First-principles data

orthorhombic WSi3O8 (C222); RPA@r²SCAN (remark: doubtful: it includes the strain energy of another functional's geometry); energy of mixing from WO2 and SiO2 in the I41/amd structure 234.8 meV/atom